Simulation summary

We ran PET-OMat-S+D3(BJ) (machine-learned potential) on RbAlSi (P6₃/mmc) and found that its bulk elastic modulus is 36 GPa.

When RaCd₂Sb₂ (P3̄m1) is calculated with HSE, the calculated minimum direct band gap is 0.467 eV.